formula	space group	method	ρ_calc [g/cm3]	mean nearest-neighbor separation [Å]	lattice constant a [Å]	cell parameter along the c axis [Å]	avg. NN distance at the Re site (6 neighbors) [Å]
ReVS₄	P6̄m2	PBE+D3(BJ)	6.252	2.362	3.132	11.42	2.394